Calculated properties

CoRuZr₄ in I422, No. 97 / DFT (PBEsol) / calculated bandgap: 0.00 eV
SnGe3Si6 in R3m / GFN1-xTB (tight binding) / calculated bandgap: 0.00 eV
CaH₆LuNa in P6̄, No. 174, -0.8% isotropic strain within the (112̄0) plane / BEEF-vdW / strain-induced change in total energy: 0.648 meV atom⁻¹ / mean in-plane stress σ_∥ (positive = tensile): -0.952 GPa
wolframite InO₄Ta in P2/c, No. 13, +0.5% isotropic strain within the (001) plane / DFT (LDA) / calculated E_g^dir: 3.630 eV
Br₂NbO in C2/m, No. 12 / r2SCAN+D3(BJ) / cell volume per atom: 22.7 A^3/atom
Mn₂NbW in Pm3̄m, No. 221 / hybrid DFT (HSE06) / mean density of states in a window of roughly ±0.4 eV centred on E_F: 0.416 states/eV per atom
SnU in R3̄m, No. 166 / hybrid DFT (HSE06) (remark: doubtful: it relaxed to a cell whose proportions differ from the given one's by over 8%) / magnetic moment: 1.09 Bohr magnetons per atom
Ag₅Al₂ in P1̄, No. 2 / DFT (PBEsol) / lattice constant a: 4.828 Å / b-axis length: 4.927 Å / cell parameter along the c axis: 5.013 Å / crystallographic density D_x: 8.700 g/cc / mean nearest-neighbour distance: 2.742 Å